PET-OMAD-S (machine-learned potential) gives NiAg₈In₅ [Amm2] (at 10 GPa) a cell volume per atom of 16.5 Å³/atom.
DFT (r2SCAN) gives Sc₂Ga₄AlInO₁₂ [C2] (+2% uniaxial strain along [100]) a lattice constant a of 9.852 Å, a cell length b of 8.988 Å, a unit-cell edge length c of 5.284 Å, a D_calc of 5.054 g/cm3, a mean nearest-neighbour distance of 1.885 Å and a shortest Ga nearest-neighbour distance of 1.825 Å.
hybrid DFT (HSE06) gives Pt₅AgSi [P4/mmm] a calculated electronic band gap of 0.00 eV.
r2SCAN+rVV10 gives Mg5MnPt6 [Immm] (remark: not the ground state) a magnetic moment of 0.38 μB per atom.
DFT-PBEsol predicts that stannite Cu₂ZnSiTe₄ (-3% uniaxial strain along [110]) has an energy relative to the unstrained structure of 5.691 meV per atom and a stress along the uniaxial loading direction (positive for tension) of -2.153 GPa.
r2SCAN+rVV10 predicts that LaAu2AlO4 [C2/m] has a calculated direct gap E_g,dir of 1.878 eV.
r2SCAN+rVV10 gives Ca2Pd4AgSb3 [P-4m2] a calculated electronic band gap of 0.00 eV.
DFT (r2SCAN) gives NbCrPt₆ [P4/mmm] a N(E) within ~0.2 eV of E_F of 0.680 states/eV per atom, a spin polarization near the Fermi level of 44.64 % and a highest spin moment of any atom of 3.557 μ_B.
DFT-PBEsol predicts that CaRh₃Si₂ [P6/mmm] has an E_form of -0.93 eV/atom.
hybrid DFT (HSE06) gives MnVSe₃ [P2₁/m] a magnetic moment of 0.00 μB per atom.
DFT-PBEsol predicts that GaIn₅As₃Sb₃ [Pmm2] (on the lattice of GaIn5P3Sb3) has a mean nearest-neighbour distance of 2.598 Å and a mean bond length between the As site and its 4 nearest neighbours of 2.607 Å.
rev-vdW-DF2 predicts that TlF [Cmcm] has a calculated electronic band gap of 2.20 eV.